α-cristobalite SiO$_{2}$(101) terminated by 4.9 non-geminal single silanol groups per nm², reaction O-SiPh(OMe)2* + H2O → O-SiPh(OH)(OMe)* + MeOH (co-reactant's ligand exchange; following O-H* + SiPh(OMe)3 → O-SiPh(OMe)2* + MeOH; the grafted Si is bonded to one O of the surface), 1.63 nm² cell; transition-state theory on HSE06-D3(BJ)//r²SCAN+rVV10 (remark: r2SCAN+rVV10 missed its lab check on barriers; a higher saddle may lie on the way); log10 of the rate of crossing the barrier in s⁻¹ (from the gas at 1 Torr, per free site, 100 °C): -7.4; log10 of the rate of crossing the barrier in s⁻¹ (from the gas at 1 Torr, per free site, 200 °C): -5.8; log10 of the rate of crossing the barrier in s⁻¹ (from the gas at 1 Torr, per free site, 300 °C): -4.7; log10 of the rate of crossing the barrier in s⁻¹ (from the gas at 1 Torr, per free site, 400 °C): -3.9; log10 of the rate constant of crossing the barrier in s⁻¹ (from the adsorbed state, 100 °C): -6.5; log10 of the rate constant of crossing the barrier in s⁻¹ (from the adsorbed state, 200 °C): -2.8
clean Si(001)-(2×1) with rebonded SB steps, reaction SiH2Cl2(g) → SiHCl2* + H* (dissociative adsorption) at the two atoms of the upper terrace's last dimer (bare Si and bare Si), 4.73 nm² cell; transition-state theory on r²SCAN+rVV10 (remark: this method missed its lab check on barriers; the steps were kept buckled, though a level form with spins is lower in some methods); log10 of the rate of crossing the barrier in s⁻¹ (from the gas at 1 Torr, per free site, 400 °C): 1.8; log10 of the rate of crossing the barrier in s⁻¹ (from the gas at 1 Torr, per free site, 600 °C): 1.7; log10 of the rate of crossing the barrier in s⁻¹ (from the gas at 1 Torr, per free site, 800 °C): 1.7; log10 of the rate of crossing the barrier in s⁻¹ (from the gas at 1 Torr, per free site, 1000 °C): 1.8; log10 of the rate constant of crossing the barrier in s⁻¹ (from the adsorbed state, 400 °C): 9.1; log10 of the rate constant of crossing the barrier in s⁻¹ (from the adsorbed state, 600 °C): 9.7
bare (10$\bar{1}$0)-oriented wurtzite ZnO surface, etch step CH3Cl(g) → CH3 (on 1 O) + Cl (on 2 Zn) (CH3Cl breaking its C-Cl bond), 1.34 nm² cell; transition-state theory on rev-vdW-DF2//r²SCAN+rVV10 (remark: not checked against measurements); log10 of the rate of crossing the barrier in s⁻¹ (from the gas at 1 Torr, per free site, 25 °C): -7.3; log10 of the rate of crossing the barrier in s⁻¹ (from the gas at 1 Torr, per free site, 250 °C): -3.3; log10 of the rate of crossing the barrier in s⁻¹ (from the gas at 1 Torr, per free site, 600 °C): -0.9; log10 of the rate constant of crossing the barrier in s⁻¹ (from the adsorbed state, 25 °C): -7.3; log10 of the rate constant of crossing the barrier in s⁻¹ (from the adsorbed state, 250 °C): 1.0; log10 of the rate constant of crossing the barrier in s⁻¹ (from the adsorbed state, 600 °C): 5.5
Si$_{0.5}$Ge$_{0.5}$(100)-2×1 with one H saturating the dangling bond of each dimer atom, etch step (*GeH)(*Si)2SiH + H2O(g) → (*GeH)(*Si)SiH(OH) + *SiH (H2O breaking the Si-Si back bond), at the Si that starts bonded to H at 1.49, Si at 2.35, Si at 2.36 and Ge at 2.46 Å, whose 2.36 Å bond breaks, 1.22 nm² cell; transition-state theory on HSE06-D3(BJ)//r²SCAN+rVV10 with a ωB97M-V cluster correction (remark: r2SCAN+rVV10 missed its lab check on barriers; one random arrangement of the alloy); log10 of the rate of crossing the barrier in s⁻¹ (from the gas at 1 Torr, per free site, 25 °C): -20.9; log10 of the rate of crossing the barrier in s⁻¹ (from the gas at 1 Torr, per free site, 250 °C): -10.9; log10 of the rate of crossing the barrier in s⁻¹ (from the gas at 1 Torr, per free site, 600 °C): -5.5; log10 of the rate constant of crossing the barrier in s⁻¹ (from the adsorbed state, 25 °C): -15.6; log10 of the rate constant of crossing the barrier in s⁻¹ (from the adsorbed state, 250 °C): -4.4